Simulation summary

hydroxylated wurtzite ZnO(0001) (5.6 bridging OH/nm²), surface Zn atom (bonded to 3 O, and to F of the adsorbate; 1.2 Å below the adsorbate-free surface's top heavy atom) beside reacted NF3 (split into NO (with O from the slab, on O) and 3 × F (on Zn)), coverage = 0.92/nm2
functional: PBEsol ΔSCF on r2SCAN+rVV10 geometries
remark: its lab check passed, but had no case like this; the slab has an unscreened polarization field; the slab's own field lowers the top's lines by roughly 0.2 eV against the substrate's; other products may be lower
zinc 2p3/2 core-electron binding energy shift (ΔCEBE) from the same level in the substrate: 0.11 eV